DFT results

B2 Co3 In2 [Cmmm, #65] by r²SCAN (remark: doubtful) => volume per atom 12 Å³/atom
Co1 In1 Sc2 [P4/mmm, #123] by MACE-MPA-0 (machine-learned potential) => bulk modulus B_0 85 GPa
Au4 Ga3 Sb1 [I4/mmm, #139] by PET-OMat-S (machine-learned potential) => volume per atom 21 Å³/atom
S6 Se4 Ti4 V1 [P3m1, #156], in the unit cell of VSn4S6Se4 by PBEsol+DMFT => max. long-lived d moment (PM state) 1.443 μ_B, maximum equal-time d-shell moment 2.134 μ_B, quasiparticle mass enhancement 2.471
ScHfCoNi [F-43m] by HSE => volume per atom 15 Å³/atom
Ag2 Co3 Ti2 [R3m, #160] by N12 => density of states within about 0.2 eV of the Fermi energy 1.225 states/eV per atom, spin polarization near E_F -25.54 %, largest local magnetic moment (spin contribution) 1.725 μ_B
Ca3 Ga4 Si2 [C2/m, #12] by GGA-PBEsol => lattice parameter a 11.26 Å, cell length c 8.411 Å, theoretical density 3.884 g/cm³, mean nearest-neighbour distance 2.652 Å, conventional unit-cell parameter β 99.45 deg
lead metastannate [C2/m, #12], +1.5% (001) biaxial strain, out-of-plane dimension fixed by r2SCAN+rVV10 => total energy per atom referenced to zero strain 4.245 meV atom⁻¹, average in-plane stress (tensile positive) 3.184 GPa